First-principles data

Q: What does BEEF-vdW give for substitutional Ir on the Ge site (Ir<sub>Ge</sub>) (site 1 of 2) in trigonal Ge1 Pt2 in P31m (1 out of 9)?
A: The N(E) within ~0.4 eV of E<sub>F</sub> is 0.541 states/eV per atom.

Task: estimate the vdW-DF-C09 result for a (0 0 1)-oriented surface of triclinic Cu1 O8 P2 Zn2 in P-1 (thickness t = 12.3 Å).
Answer: theoretical band gap 0.6 eV

Q: What does TM give for rhombohedral Al9 Cu4 Pt2 in R3?
A: The N(E) within ~0.4 eV of E<sub>F</sub> is 0.237 states/eV per atom.

Task: estimate the TASK result for orthorhombic Mn1 Pb1 Sn1 in Ima2.
Answer: magnetic moment 1.2 μB per atom

Task: estimate the DFT (PBEsol) result for Pb substituting for Hf (site 2 of 2) in Hf3Ti4N7 in R-3m (11.1% Pb).
Answer: N(E) within ~0.4 eV of E<sub>F</sub> 0.364 states/eV per atom

Q: What does DFT (r2SCAN) give for the (100) surface of CrIr2Rh in I4/mmm (7.5 Å film) (remark: doubtful)?
A: The vacuum work function is 5.1 eV.

Task: estimate the DFT (r2SCAN) result for a (100) film of ThPd2Ge2 (about 8 Å thick, with Sn for the outermost Ge).
Answer: N(E) within ~0.2 eV of E<sub>F</sub> 0.590 states/eV per atom

Q: What does DFT (LDA) give for tetragonal Mo2 Rh1 V3 in P4/mmm?
A: The N(E) within ~0.2 eV of E<sub>F</sub> is 0.848 states/eV per atom.

Q: What does DFT (PBEsol) give for a neutral Se vacancy (V<sub>Se</sub>) (site 2 of 2) in monoclinic scandium(III) selenide in C2/c (Se-rich environment, 30 atoms per supercell)?
A: The formation energy is 3.4 eV.

Task: estimate the hybrid DFT (HSE06) result for Ba2Pd2Se3S in Pm.
Answer: theoretical band gap 1.2 eV

Q: What does HISS give for a (101) surface slab of F1 I1 Rb1 (thickness t ≈ 8 Å (ordered-cell indices), Cs substitution at the outermost Rb sites)?
A: The IP is 5.0 eV.

Q: What does DFT (PBEsol) give for LaCe3In2Ge4 in Amm2?
A: The energy relative to the composition-weighted average of La<sub>2</sub>InGe<sub>2</sub> and Ce<sub>2</sub>InGe<sub>2</sub> in their P4/mbm forms is 4.477 meV per atom, the Voigt-Reuss-Hill Poisson ratio ν<sub>VRH</sub> is 0.252, the longitudinal wave velocity of the polycrystalline aggregate is 4.082 km/s, the polycrystalline shear wave velocity is 2.350 km/s and the Debye temperature from elastic constants is 270.1 K.

Task: estimate the MACE-MPA-0 (machine-learned potential) result for a neutral Cu vacancy (V<sub>Cu</sub>) in hexagonal Cu1 In1 Sc1 in P6<sub>3</sub>/mmc (pure-element reservoirs, 36-atom supercell).
Answer: formation energy 0.9 eV

Q: What does DFT (r2SCAN) give for SmSF in P4/nmm?
A: The N(E) within ~0.4 eV of E<sub>F</sub> is 0.848 states/eV per atom, the near-E<sub>F</sub> spin polarization is 92.18 % and the maximum local spin moment is 5.128 μ_B.

Task: estimate the PET-OMat-S (machine-learned potential) result for tetragonal Al3 Fe2 Ir1 in P4/mmm.
Answer: ΔH<sub>f</sub> -0.5 eV atom⁻¹

Task: estimate the r2SCAN+D3(BJ) result for the (101) surface of LiLuS2 in I41/amd (9.5 Å film).
Answer: IP 6.1 eV